## wurtzite-structure GaN containing 4.17 at.% calcium and 4.17 at.% zirconium relative to total cations, stress-free, one quasi-random Ga44Ca2Zr2N48 cell, single domain
HSE06 hybrid DFT results
remark: the same calculation in r2SCAN+rVV10 missed its lab check
piezoelectric constant d33: 4.1 pm/V
piezoelectric constant d31: -1.9 pm/V
piezoelectric constant d15: -3.3 pm/V
piezoelectric constant d33,f of a clamped film (along c): 2.92 pm/V

## a-Al<sub>2</sub>O<sub>3</sub> with a surface OH coverage of 7.2 per nm², reaction OH* + pyrrole → NC4H4* + H2O, 1.11 nm² cell
r2SCAN+rVV10 results
remark: one patch of a glass that a learned potential made; other bonds change too; the slab has a lower form
H-O distance at the transition state (a bond that the reaction forms): 1.16 Å
Al-N distance at the transition state (a bond that the reaction forms): 2.13 Å
N-H distance at the transition state (a bond that the reaction breaks): 1.39 Å
Al-O distance at the transition state (a bond that the reaction breaks): 1.93 Å
lower bound on the transition state's imaginary frequency: 484 cm-1
zero-point correction to the transition-state energy (relative to the separated reactants): -0.04 eV

## amorphous InGaZnO4 (cooled at 270 K/ps), Ga atom (bonded to 4 O; 3.67 Å from the defect) at an O vacancy (charge 0; the missing O was bonded to 3 In and 1 Ga; nearest metals In at 1.5 Å, In at 2.1 Å, In at 2.4 Å, Ga at 2.8 Å and In at 3.7 Å)
r2SCAN meta-GGA results
remark: such values missed their lab check; a learned potential made the glass
quadrupole coupling C_Q of ⁷¹Ga: -10.1 MHz
field-gradient asymmetry η: 0.78

## gas-phase reaction Mo(CO)5(py) → Mo(CO)5 + pyridine, py: pyridine
ωB97M-V//PBE0-D3(BJ) results
remark: this method missed its lab check
bond dissociation enthalpy at 298 K: 131.7 kJ/mol
Gibbs energy of reaction at 298 K and 1 bar: 82 kJ/mol
Gibbs energy of reaction at 500 K and 1 bar: 45 kJ/mol
Gibbs energy of reaction at 700 K and 1 bar: 8 kJ/mol

## gaseous CrOF4, name: tetrafluorooxochromium
binary-encounter-Bethe (BEB) theory on Hartree-Fock orbitals with an ωB97M-V threshold results
remark: not checked against measurements; its ionization threshold is unsure; Hartree-Fock's electronic state may differ from DFT's
peak total electron-impact ionization cross section: 7.73 Å²
electron energy at the peak of the ionization cross section: 126 eV

## C2 dissociation (C2* → 2 C*) on the Si termination of TaSi<sub>2</sub>(10-12)
r2SCAN+rVV10//rev-vdW-DF2 results
remark: not checked against measurements; the surface itself rearranges
reaction energy (each species adsorbed separately): 0.42 eV

## OH on F-precovered Mo(110) (10.7 F/nm²), 1.12 nm² cell
rev-vdW-DF2 results
remark: the layer has a lower arrangement that the search missed
shortest bond from adsorbate O to surface Mo: 2.10 Å
O-H bond length within the adsorbate: 0.98 Å

## Si dangling bond (Ge, O, Si back bonds) near the interface in HfO<sub>2</sub>/SiO<sub>2</sub>/Si<sub>0.75</sub>Ge<sub>0.25</sub>(001) strained to match Si, 0.6 Å into the Si0.75Ge0.25 from interface 1, the upper (001) face of Si0.75Ge0.25 against SiO2, total charge 0, reaction: Si• + H2S → Si-SH + H
r2SCAN meta-GGA results
remark: one path at one site in one model; the released atom ends up bonded, not free; more than one step, with one saddle converged; not checked against measurements
energy of the transition state relative to the neutral dangling bond alone and H2S in the gas: 1.03 eV

## interstitial F at the asymmetric 52.2° grain boundary (3 -4 0)/(2 -11 10) (Σ75) in fcc Cu, site ranked 57 of 62 from the most stable by a learned potential, 1.04 solute atoms per nm²
LAK + Landauer transport results
remark: the same calculation in r2SCAN missed its lab check on pure metals' clean boundaries; it moved off that site as it relaxed
specific resistance added to the clean boundary's: 0.059 fΩ m²
specific resistance: 0.260 fΩ m²
mean electron reflection probability: 23.3 %
Landauer conductance per area: 0.8946 ×10¹⁵ S/m²

## the reaction CH3N* → CH3* + N* on Si-terminated C54-TiSi2(111)
harmonic transition-state theory on r2SCAN+rVV10//rev-vdW-DF2 results
remark: the same calculation in rev-vdW-DF2 missed its lab check on barriers
log10 of the forward rate constant in s⁻¹ (200 °C): -2.8
log10 of the forward rate constant in s⁻¹ (300 °C): 0.1
log10 of the forward rate constant in s⁻¹ (400 °C): 2.2

## the reaction BH* → B* + H* on Co(0001)
harmonic transition-state theory on RPBE//rev-vdW-DF2 results
log10 of the forward rate constant in s⁻¹ (200 °C): 4.8
log10 of the forward rate constant in s⁻¹ (300 °C): 6.3
log10 of the forward rate constant in s⁻¹ (400 °C): 7.3
log10 of the backward rate constant in s⁻¹ (300 °C, per site at unit coverages): 10.2

## slab model of the tetragonal Hf<sub>0.5</sub>Zr<sub>0.5</sub>O<sub>2</sub> (112) surface (P42/nmc, free-standing, 5 cation layers), indexed on a 3.6 × 3.6 × 5.2 Å cell, Hf and Zr in alternate planes, bare
HSE06 on r2SCAN+rVV10 geometries results
remark: not checked against measurements; the film left that phase as it relaxed, and what it became depends on the search
excess energy per surface area (mean of both faces, relative to the crystal): 1.525 J/m²
energy relative to the bulk monoclinic (P21/c) phase: 822.8 meV per cation
magnitude of the difference between its faces' vacuum levels: 0.00 eV

## Hf<sub>0.5</sub>Zr<sub>0.5</sub>O<sub>2</sub>:Al (Pca2₁, 6.25% cation-site substitution, 1.56% of O sites vacant for charge balance), clamped to the polar phase's (001) plane at 0% biaxial strain, in its own lowest orientation, one quasi-random Hf15Zr15Al2O63 cell
r2SCAN meta-GGA results
remark: not checked against measurements
shortest edge of the pseudocubic cell: 5.030 Å
middle edge of the pseudocubic cell: 5.065 Å
longest edge of the pseudocubic cell: 5.261 Å

## gaseous Ni(OH)⁺, cation of: hydroxonickel
ωB97M-V//ωB97X-D3(BJ) results
ground-state spin multiplicity: 3

## supported Bi_4 cluster on bare AlN(10-10), lowest flat-lying form
r2SCAN+rVV10 results
shortest Bi-Bi distance within the cluster: 3.05 Å
shortest distance to a surface N atom: 2.28 Å
net Bader charge on the cluster: -0.34 e
net Hirshfeld spin moment on the cluster: 0.0 μB
adhesion energy against the free cluster frozen in this shape (positive if bound): 6.64 eV

## Si<sub>44</sub>N<sub>62</sub>H<sub>26</sub> supercell representing amorphous SiN:H with 20 at% H, reaction Si-N + HF → Si-F + H-N of one molecule with one Si-N bond, at one 1.76 Å bond picked as typical, with the attacked Si bonded to 4 N, and the leaving N to 1 H and 2 Si at angles of 103° and 121° to the bond, in the product
r2SCAN+rVV10 results
remark: the glass is a bond-switching model; the attacked bond doesn't fully break
Bader charge of the attacked Si: 3.12 e
Bader charge of the leaving N: -1.77 e
Bader charge of the molecule's F: -0.88 e
Bader charge of the transferred H: 0.50 e

## aqueous conversion of [Pt(C2H7NO)(H2O)2]²⁺ (square planar, singlet, ligand bound by 1 alcohol OH and 1 amine N, protonated at coordinated alcohol O) to [Pt(C2H7NO)(H2O)3]²⁺ (square planar, singlet, ligand bound by 1 amine N, protonated at alcohol O), balanced by liquid water; ligand, in any protonation state: ethanolamine
ωB97M-V/SMD//B3LYP-D4 with 12 explicit outer waters and a learned potential's vibrations results
remark: not checked against measurements; unsure by about 10 kJ/mol
standard Gibbs energy change at 25 °C: 15.0 kJ/mol

## clean Ge(001)-2×1, reaction SiH2(g) → SiH2* (addition to dangling bonds; the Si atom bridges the two sites) at the two atoms of one dimer (bare Ge and bare Ge), 2.56 nm² cell
r2SCAN+rVV10 results
remark: this method missed its lab check on barriers; no saddle was found
activation barrier (from the start of the path): 0.00 eV

## gas-phase DEA reaction CoClBr<sub>2</sub> + e⁻ → CoBr<sub>2</sub> + Cl⁻
CCSD(T)//ωB97X-D3(BJ) results
remark: not checked against measurements; some of this molecule's thresholds have a large triples correction
thermochemical threshold energy at 0 K: -1.63 eV

## gaseous Nb2Br10, from the crystal with space group P-1, 1 formula unit per primitive cell
rev-vdW-DF2 results
dipole moment: 0.00 D
lowest harmonic wavenumber: 27 cm-1
mean Nb-Br bond length: 2.548 Å

## the aqueous reaction H2O + SiH3(GeH3) → GeH3(OH) + SiH4, undissociated molecules at 1 mol/L in pure water, no explicit solvent
ωB97M-V/C-PCM//B3LYP-D4 results
remark: checked against only a few measurements
Gibbs energy of reaction at 25 °C: -10.2 kJ/mol

## the intermediate in the aqueous cleavage of the Si-Si bond of SiH3-SiH3 (a cluster model of silicon) by H2F3⁻, 3 further explicit waters, etchant at 1 mol/L, associative path; at this point: adduct
ωB97M-V/SMD//B3LYP-D4 results
Si-Si Wiberg bond order (bond to the leaving group): 0.86
intrinsic atomic orbital charge on the central Si: 0.63 e
intrinsic atomic orbital charge on the leaving Si: 0.22 e
Si-F Wiberg bond order (new bond): 0.27

## amorphous In-Ga-Zn-O (In:Ga:Zn = 3:1:2), O atom (bonded to 2 In and 1 Ga; 3.80 Å from the defect) at an O vacancy holding one H (charge -1; as H on metal; the missing O was bonded to 2 In and 2 Zn; nearest metals In at 1.3 Å, In at 1.7 Å, In at 2.8 Å, Zn at 3.8 Å and Ga at 3.8 Å)
r2SCAN meta-GGA results
remark: such values missed their lab check; a learned potential made the glass; metals trap two of the electrons, and in HSE06 such forms are almost never as stable as charge +1
quadrupole coupling C_Q of ¹⁷O: 4.77 MHz
field-gradient asymmetry η: 0.41

## gaseous Ir(CO)(PH3)⁺, singlet, cation of: carbonyl(phosphine)iridium
r2SCAN-D4//ωB97X-D3(BJ) results
electronic energy of the triplet relative to the singlet: 0.53 eV

## amorphous In-Ga-Zn-O (In:Ga:Zn = 2:3:1), O atom (bonded to 1 In and 2 Ga; 1.77 Å from the defect) at interstitial H (charge -1; as a hydroxyl; nearest metals Ga at 2.4 Å, In at 2.6 Å, Ga at 2.6 Å, In at 3.0 Å and Zn at 3.1 Å)
HSE06 on r2SCAN geometries results
remark: such values missed their lab check; a learned potential made the glass; metals trap two of the electrons, and in HSE06 such forms are almost never as stable as charge +1
quadrupole coupling C_Q of ¹⁷O: -3.42 MHz

## CF4 adsorbed on hydroxylated hexagonal La2O3(0001), with 10.0 OH per nm², coverage 0.83 per nm², intact
rev-vdW-DF2//r2SCAN+rVV10 results
remark: not checked against measurements; one of several forms of this termination; the surface is metastable, as it has a lower form
adsorption energy (negative if bound): -0.17 eV

## GaN(10-10) with full NH<sub>2</sub> coverage of the surface Ga sites and full H coverage of the surface N sites (one per site), reaction N-GaMe2* + H → N-GaMe(CH2)* + H2 (hydrogen abstraction by a radical; following N-H* + GaMe3 → N-GaMe2* + CH4; the grafted Ga is bonded to one N and one NH2 of the surface), 0.99 nm² cell
r2SCAN+rVV10 results
H-H distance at the transition state (a bond that the reaction forms): 0.95 Å
C-H distance at the transition state (a bond that the reaction breaks): 1.34 Å
lower bound on the transition state's imaginary frequency: 1080 cm-1

## NaPd3O4 [Pm-3n], r2SCAN structure
r2SCAN with spin–orbit coupling + Boltzmann transport with a constant mean free path results
remark: the same calculation in r2SCAN missed its lab check
apparent carrier density from the size of the mean Hall coefficient at 295 K: 9.02 ×10²² cm⁻³
Hall mobility at 295 K per nm of mean free path: 0.319 cm²/(V s)

## the gas-phase ion-pair formation e⁻ + ZrCl3(NHMe) → ZrCl3⁻ + NHMe⁺ (rearranged) + e⁻
ωB97M-V//ωB97X-D3(BJ) results
remark: not checked against measurements; a ground state's spin is unsure
thermochemical threshold energy at 0 K: 8.53 eV

## non-polar orthorhombic (Pbcn) HfO2 with La on 6.25% of the cation sites and compensating vacancies on 1.56% of the O sites, stress-free, one quasi-random Hf30La2O63 cell
r2SCAN+rVV10 results
volume per cation site: 36.69 Å³

## transition state for the gas-phase addition reaction WO2Cl2 + SiH4 → WH(O)(SiH3O)Cl2, along the singlet reaction coordinate
ωB97X-D3(BJ) results
magnitude of the imaginary frequency: 292 cm-1
W-Si distance (additional bond between the two reactants): 2.84 Å
W-Si Mayer bond order (additional bond between the two reactants): 0.25
total Hirshfeld charge on the first reactant's atoms: -0.08 e

## amorphous Si<sub>3</sub>N<sub>4</sub> with surface densities of 4.3 NH<sub>2</sub> and 4.3 NH per nm², reaction Mo(CO)6 → Mo(CO)5* + CO at a full inhibitor layer of acetic acid (bound by AcOH + NH2* → C2H3O2* + NH3; 4.3 per nm²), 1.16 nm² cell, gas at 10 Pa
transition-state theory on HSE06-D3(BJ)//r2SCAN+rVV10 results
remark: not checked against measurements; its edge-sharing tetrahedra may be unusually reactive; one patch of a glass that a learned potential made; the slab has a lower form; with estimated vibrations
log10 of the rate constant of the reaction from the adsorbed state in s⁻¹ (250 °C): -6.6